Calculated properties

Al2GaInO6 (R3) / SevenNet-0 (machine-learned potential) (remark: without LO-TO splitting) / highest optical phonon frequency at Γ 662 cm^-1
Cs$_2$TeCl$_3$Br$_3$ (R3m) / PET-OMAD-S+D3(BJ) (machine-learned potential) (remark: without LO-TO splitting) / highest optical phonon frequency at Γ 258 cm^-1
LaTaO$_4$ (P$\bar{4}$m2) / LDA / formation energy -3.3 eV atom⁻¹
W2Se3Te (P21/m) / PET-OMat-S+D3(BJ) (machine-learned potential) (remark: without LO-TO splitting) / highest optical phonon frequency at Γ 292 cm^-1